Calculated properties

SOGGA run on CuPt4Ni4 (I4/mmm) (remark: doubtful: it includes the strain energy of another functional's geometry) finished: Ni8Cu–Pt8Cu mixing energy (I4/mmm endmembers as reference) = -8.880 meV per atom